First-principles data

LAK on r2SCAN geometries gives an O atom (neighbours Ga at 1.85 Å (which has 4 O), Ga at 1.86 Å (4 O), Zn at 1.95 Å (3 O); 4.87 Å from the defect) at an O vacancy holding one H (charge 0; as H on metal; the missing O was bonded to 1 In and 3 Zn; nearest metals Zn at 1.8 Å, Zn at 1.9 Å, In at 2.1 Å, Zn at 2.3 Å and Zn at 3.4 Å) in low-density non-crystalline InGaZnO₄ (mass density 4.75 g/cm³) (remark: not checked against measurements; a learned potential made the glass; this form is never the stable one in HSE06) an isotropic ¹⁷O hyperfine coupling of -67.6 MHz, a principal ¹⁷O hyperfine value (smallest in size) of -58.6 MHz, a principal ¹⁷O hyperfine value (middle in size) of -58.6 MHz and a principal ¹⁷O hyperfine value (largest in size) of -85.5 MHz.